Compound; Case; Functional; Remark; Result
otherwise clean Si(001)-2×1, with its top two layers of Ge; reaction H* + H* → H2(g) (recombinative desorption) at neighbouring atoms of two dimers in one row (Ge-H and Ge-H), 2.36 nm² surface cell; r²SCAN+rVV10; the reference surface relaxed to a lower form; "E_ZPE(TS) − E_ZPE(initial state) -0.11 eV; ΔZPE of reaction (to separated products) -0.13 eV"
(110) face of silicon capped with hydrogen atoms; "reaction SiCl4(g) + H* → SiCl3* + HCl(g) (exchange with a surface group; the two bonds swap partners) at a surface Si atom, 1.25 nm² surface cell"; r²SCAN+rVV10; -; "zero-point vibrational contribution to the activation energy out of the adsorbed precursor state -0.09 eV; zero-point vibrational energy (ZPVE) correction to the TS energy, relative to the separated reactants -0.08 eV; zero-point energy correction to the adsorption energy before reaction 0.01 eV; ΔZPE of reaction (separated reactants → separated products) -0.04 eV"